Simulation summary

Crystal	Space group	Method	Formation energy from the elements [eV per atom]
LuZnGaO4	R3m	HSE06	-2.44